Simulation summary

compound	system	functional	remark	result
thermal ALD of Rh on Rh(111) using CpRh(butadiene) followed by O2 and then CH3OH	doses: 10 Pa for 2 s then 100 Pa for 10 s then 100 Pa for 10 s, with 5 s purges	a mean-field microkinetic model on RPBE//rev-vdW-DF2 (worse than guessing on published processes)	this model missed its lab check; the precursor already loosens a ligand as it lands; the model has no sink for the precursor's carbon, so any that stays limits growth; no growth of Rh; that may be false, as this functional puts deposition too far uphill; the outcome rests on a by-product's vapour pressure, which is very unsure	net Rh growth per cycle (400 °C) -0.085 atoms/nm²
thermal ALD of RhSi on Si-terminated MnP-type RhSi(011) (b < a < c) using RhF6 followed by SiH4	doses: 10 Pa for 2 s then 100 Pa for 10 s, with 5 s purges	a mean-field microkinetic model on RPBE//rev-vdW-DF2 (worse than guessing on published processes)	this model missed its lab check; some by-products' volatility is assumed; saturation is unsure, as dense layers rebuild the surface; etching; that may be false, as this functional puts deposition too far uphill; the amount may depend on the film's assumed reach; etching may be this functional's error	net Rh growth per cycle (400 °C) -7.5 atoms/nm²; net Si growth per cycle (400 °C) -7.5 atoms/nm²